DFT results

compound  symmetry  theory  atomic volume [Å³/atom]
orthorhombic CuRhCa  Pnma, orthorhombic  DFT-r2SCAN  18.1